{"compound": "HgTe", "space_group": "P2/c", "method": "DFT-r2SCAN", "crystallographic density D_x [g/cm3]": 8.27, "decomposition energy ΔE_d (compound minus competing phases) [meV per atom]": 54, "cohesive energy of the solid [eV/atom]": 1.51, "measured": "HgTe (F-43m): density = 8.079 g/cm³ (single crystal, 290 K), cohesive energy = 295 kJ/mol, or 1.53 eV per atom (heats of formation)"}
{"compound": "AlNdO3 perovskite", "space_group": "R-3c, #167", "method": "DFT-PBE", "crystallographic density D_x [g/cm3]": 6.68, "decomposition energy ΔE_d (compound minus competing phases) [meV per atom]": -29, "measured": "density = 7030 kg/m³"}
{"compound": "Li2Y2HgTeSe4", "space_group": "R3m", "method": "r2SCAN+D4", "crystallographic density D_x [g/cm3]": 5.27, "density of states at the Fermi level [per eV per atom]": 0.078}
{"compound": "Na2Ni3O6 (sodium nickel oxide)", "space_group": "C2/m, #12", "method": "DFT-r2SCAN", "crystallographic density D_x [g/cm3]": 4.62, "decomposition energy ΔE_d (compound minus competing phases) [meV per atom]": -6, "cohesive energy of the solid [eV/atom]": 4.33}
{"compound": "Cs2NiO3", "space_group": "Cmcm", "system": "no spin", "method": "DFT-r2SCAN", "crystallographic density D_x [g/cm3]": 4.52, "cohesive energy of the solid [eV/atom]": 3.70}
{"compound": "NaThAu2Ge2 (sodium thorium gold germanide)", "space_group": "P-3m1, #164", "method": "DFT-r2SCAN", "crystallographic density D_x [g/cm3]": 10.07, "decomposition energy ΔE_d (compound minus competing phases) [meV per atom]": 25, "cohesive energy of the solid [eV/atom]": 4.15, "density of states at the Fermi level [per eV per atom]": 0.66}
{"compound": "Mo-Tc compound MoTc2", "space_group": "P6_3/mmc, #194", "method": "DFT-r2SCAN", "crystallographic density D_x [g/cm3]": 10.91, "decomposition energy ΔE_d (compound minus competing phases) [meV per atom]": 167, "cohesive energy of the solid [eV/atom]": 5.89, "density of states at the Fermi level [per eV per atom]": 1.16}
{"compound": "NaLiBe2As2 (sodium lithium beryllium arsenide)", "space_group": "P4/nmm, #129", "method": "r2SCAN+rVV10", "crystallographic density D_x [g/cm3]": 3.49, "decomposition energy ΔE_d (compound minus competing phases) [meV per atom]": 15, "cohesive energy of the solid [eV/atom]": 3.31}
{"compound": "Li6PdBr6Cl2", "space_group": "Fm-3m", "method": "DFT-r2SCAN", "crystallographic density D_x [g/cm3]": 3.70, "decomposition energy ΔE_d (compound minus competing phases) [meV per atom]": 31, "cohesive energy of the solid [eV/atom]": 3.15}
{"compound": "CrMn2BrCl5", "space_group": "Pmn2_1, #31", "method": "r2SCAN+U+rVV10", "crystallographic density D_x [g/cm3]": 3.39, "decomposition energy ΔE_d (compound minus competing phases) [meV per atom]": 36}
{"compound": "Li3La3Bi4", "space_group": "I-43d", "method": "r2SCAN+rVV10", "crystallographic density D_x [g/cm3]": 7.98, "decomposition energy ΔE_d (compound minus competing phases) [meV per atom]": 160, "cohesive energy of the solid [eV/atom]": 3.66}
{"compound": "RbLiTe", "space_group": "P63/mmc", "method": "DFT-PBE", "crystallographic density D_x [g/cm3]": 3.49, "decomposition energy ΔE_d (compound minus competing phases) [meV per atom]": 38, "cohesive energy of the solid [eV/atom]": 2.63}
{"compound": "KMn2Se3", "space_group": "C2/m", "method": "r2SCAN+rVV10", "crystallographic density D_x [g/cm3]": 3.77, "decomposition energy ΔE_d (compound minus competing phases) [meV per atom]": 95, "cohesive energy of the solid [eV/atom]": 3.62}
{"compound": "B2O3", "space_group": "P21/m", "method": "r2SCAN+rVV10", "crystallographic density D_x [g/cm3]": 2.09, "decomposition energy ΔE_d (compound minus competing phases) [meV per atom]": 49, "cohesive energy of the solid [eV/atom]": 6.76, "measured": "B2O3 (amorphous): density = 1.843 g/cm³; B2O3 (phase not stated): cohesive energy = 3145.7 kJ/mol (298 K, standard enthalpy of atomisation)"}
{"compound": "Rh-Pd-Bi compound RhPdBi4", "space_group": "I422, #97", "method": "DFT-r2SCAN", "crystallographic density D_x [g/cm3]": 12.11, "decomposition energy ΔE_d (compound minus competing phases) [meV per atom]": 139, "cohesive energy of the solid [eV/atom]": 3.19, "density of states at the Fermi level [per eV per atom]": 0.50}
{"compound": "LuScS3", "space_group": "Fddd", "system": "no spin", "method": "DFT-r2SCAN", "crystallographic density D_x [g/cm3]": 4.65, "cohesive energy of the solid [eV/atom]": 5.69}
{"compound": "Cs2Mn4F13 (cesium manganese fluoride)", "space_group": "P1, #1", "method": "DFT-PBE", "crystallographic density D_x [g/cm3]": 3.67, "decomposition energy ΔE_d (compound minus competing phases) [meV per atom]": 29, "cohesive energy of the solid [eV/atom]": 4.23}
{"compound": "HgRb2GeTe4", "space_group": "I-42m, #121", "method": "r2SCAN+rVV10", "crystallographic density D_x [g/cm3]": 5.69, "decomposition energy ΔE_d (compound minus competing phases) [meV per atom]": -21, "cohesive energy of the solid [eV/atom]": 2.70}
{"compound": "ZrCrSi (zirconium chromium silicide)", "space_group": "Pnma, #62", "method": "DFT-r2SCAN", "crystallographic density D_x [g/cm3]": 5.77, "decomposition energy ΔE_d (compound minus competing phases) [meV per atom]": 25, "cohesive energy of the solid [eV/atom]": 5.25, "density of states at the Fermi level [per eV per atom]": 0.58}
{"compound": "TiRhAs", "space_group": "Pnma", "method": "DFT-r2SCAN", "crystallographic density D_x [g/cm3]": 8.36, "decomposition energy ΔE_d (compound minus competing phases) [meV per atom]": -100, "cohesive energy of the solid [eV/atom]": 5.29, "density of states at the Fermi level [per eV per atom]": 0.14}
{"compound": "K2NaCoF6", "space_group": "Immm", "method": "r2SCAN+U", "crystallographic density D_x [g/cm3]": 3.25, "decomposition energy ΔE_d (compound minus competing phases) [meV per atom]": -34}
{"compound": "PaO2F", "space_group": "P3m1, #156", "method": "r2SCAN+rVV10", "crystallographic density D_x [g/cm3]": 8.26, "cohesive energy of the solid [eV/atom]": 7.25}
{"compound": "GdLiSiSe4", "space_group": "Pnma, #62", "method": "DFT-r2SCAN", "crystallographic density D_x [g/cm3]": 4.66, "decomposition energy ΔE_d (compound minus competing phases) [meV per atom]": 31, "cohesive energy of the solid [eV/atom]": 4.20}
{"compound": "Na3FeO3 (sodium iron oxide)", "space_group": "P-1, #2", "method": "DFT-r2SCAN", "crystallographic density D_x [g/cm3]": 2.98, "cohesive energy of the solid [eV/atom]": 3.99}